Simulation summary

DFT-r2SCAN gives the (110) surface of Sr2As [I4/mmm] a surface energy per unit area of 0.3 J/m^2.
DFT-r2SCAN gives the (110) surface of PbB2Se4 [I422] a surface energy per unit area of 0.2 J/m^2.
r2SCAN+rVV10 predicts that the (112) face of Cu2MgGeTe4 [I-42m] (remark: may be polar) has a surface energy per unit area of 0.5 J/m^2.
DFT-r2SCAN gives the (11-1) surface of BaPdHf7O16 [P1] (remark: may be polar) a surface energy per unit area of 1.0 J/m^2.
DFT-r2SCAN gives the (100) surface of CoAl31 [Pm-3m] (no spin) a surface energy per unit area of 1.1 J/m^2.
DFT-r2SCAN predicts that the (101) face of Na3W2N5 [I4_1] has a surface energy per unit area of 0.9 J/m^2.
DFT-r2SCAN gives the (100) face of Hf2Ni2Pd [P4/mbm] (without spin polarization) a surface energy per unit area of 2.1 J/m^2.
DFT-r2SCAN predicts that the (121) surface of Sc3Ag4Al4 [Immm] has a surface energy per unit area of 1.2 J/m^2.
DFT-r2SCAN gives the (1-21) face of La7YAg8O16 [P-1] a surface energy per unit area of 0.6 J/m^2.
DFT-r2SCAN gives the (110) surface of ZrNi2B2 [I4/mmm] (no spin) a surface energy per unit area of 2.8 J/m^2.
r2SCAN+rVV10 predicts that the (10-11) face of CaIn2P2 [P6_3/mmc] (remark: may be polar) has a surface energy per unit area of 1.0 J/m^2.
r2SCAN+rVV10 predicts that the (100) surface of Rh2CuZn3 [Cmmm] has a surface energy per unit area of 2.1 J/m^2.
DFT-r2SCAN predicts that the (110) face of ordered Mg0.75Zn0.25S [Pmn2_1] has a surface energy per unit area of 0.6 J/m^2.
DFT-r2SCAN gives the (001) face of Sr16Rh8Ta7PO48 [I4/m] a surface energy per unit area of 1.3 J/m^2.
DFT-r2SCAN gives the (110) face of TiSnO4 [P2/c] a surface energy per unit area of 1.3 J/m^2.
DFT-r2SCAN predicts that the (001) face of Cs2AgTaS4 [Fddd] has a surface energy per unit area of 0.1 J/m^2.